DFT results

GdCBr (C2/m), (001) surface, ending in Br over Gd | r2SCAN+rVV10 | cleavage energy 14.7 meV/Å² | tensile surface stress averaged over directions 0.0 N/m